Calculated properties

With rev-vdW-DF2, we obtain for Na3H2At (I4/mmm, tetragonal) (-2% biaxial strain in the (001) plane) an E(ε) − E(0) of 5.425 meV per atom and an average in-plane normal stress (+ tensile, − compressive) of -1.180 GPa.
Calculations on BaMgGa (P4/nmm, tetragonal) (on the lattice of BaMgSi) with r2SCAN meta-GGA yield a calculated energy gap of 0.00 eV.
Calculations on ordered Al0.5In0.25Ga0.25P0.25Sb0.75 (Amm2, orthorhombic) with r2SCAN+SOC yield a calculated energy gap of 0.00 eV.
Calculations on Rb4HFBr2 (P2/m, monoclinic) with HSE06 hybrid DFT yield a volume of 33.1 Å3/atom.
With r2SCAN meta-GGA, we obtain for Li2MgSnTe4 (P2/m) a calculated energy gap of 0.00 eV.
Calculations on NiAuSn (I4/mmm, tetragonal) (+1.5% uniaxial strain along [100], other dimensions held) with r2SCAN+rVV10 yield a calculated energy gap of 0.00 eV.
Calculations on CdMg4SSe4 (I-4m2) with HSE06 hybrid DFT yield a calculated energy gap of 3.00 eV.
With MACE-MPA-0 (machine-learned potential), we obtain for BaSrLaTaO6 (R3, rhombohedral) a S-wave velocity of the polycrystalline material of 2.731 km s⁻¹ and a Θ_D (elastic) of 359.9 K.
With r2SCAN meta-GGA, we obtain for TiHfTaGe6 (P2) (at 1.5 GPa) a volume of 16.2 Å3/atom.
Calculations on ZrV2N3 (P4/nmm) with mBEEF yield a calculated energy gap of 0.00 eV.
Calculations on Pb3MoO6 (R-3, rhombohedral) with HSE12s yield an elastic tensor component C13 of 58.61 GPa, an elastic tensor component C33 of 104.2 GPa, an elastic tensor component C44 of 12.80 GPa, a ν_H of 0.421, a polycrystalline P-wave velocity of 3.216 km s⁻¹ and a S-wave velocity of the polycrystalline material of 1.188 km s⁻¹.
Calculations on NaBeAs (P4/nmm, tetragonal) with PET-OMat-S+D3(BJ) (machine-learned potential) (remark: without LO-TO splitting) yield a highest optical phonon frequency at Γ of 535 cm-1.
Calculations on Cr3Si (Fm-3m) with optB88-vdW (remark: doubtful) yield a magnetic moment per atom of 0.33 μB per atom.
With optB86b-vdW, we obtain for greenockite (cadmium sulphide) (-2.25% uniaxial strain along [1-100], other dimensions held) a lowest optical-branch frequency at the BZ center (negative for an imaginary mode) of 35.22 cm-1.
Calculations on LiPdIn2 (Fm-3m, cubic) with DFT (PBEsol) yield a bulk modulus K of 83 GPa.
With DFT (PBEsol), we obtain for In6Bi2SbTe2Se (Cm, monoclinic) a formation energy of -0.16 eV atom⁻¹.